Simulation summary

## Na₂SiO₃ (disodium metasilicate) in Cmc2₁, +1% biaxial strain in the (010) plane
WC results
remark: doubtful
directionally averaged hole effective mass (harmonic mean): 3.175 m0

## BaSrTi2O6 in P4mm, -1.5% biaxial strain in the (001) plane
rSCAN results
remark: doubtful
directionally averaged hole effective mass (harmonic mean): 1.248 m0

## ordered WS₀.₅Se₁.₅ in P3m1, -1.5% uniaxial strain along [1-100], other dimensions held
PBE+D3(BJ) results
directionally averaged hole effective mass (harmonic mean): 0.815 m0
strain-induced change in total energy: 3.088 meV per atom
uniaxial stress σ (positive in tension): -3.381 GPa

## ZrP₂S₆ in Fdd2
DFT (PBEsol) results
directionally averaged hole effective mass (harmonic mean): 1.446 m0